Task: estimate the EAM (force field) result for 4H-metallic silver.
Answer: highest Γ-point phonon frequency of the simulation cell 169.6 1/cm